First-principles data

| formula | system | theory | minimum bond distance r_min(B–H) [Å] | length of the longest boron–hydrogen bond [Å] | B–N(surf) bond length [Å] | B–Ti(surf) bond length [Å] | vertical distance above the highest heavy atom of the adsorbate-free surface [Å] |
|---|---|---|---|---|---|---|---|
| bare TiN(100) | B atom (bonded to 3 H, and to N and 2 Ti of the surface) of intact adsorbed BH3, coverage 0.86 per nm² | r2SCAN+rVV10 | 1.22 | 1.27 | 1.54 | 2.51 | 1.5 |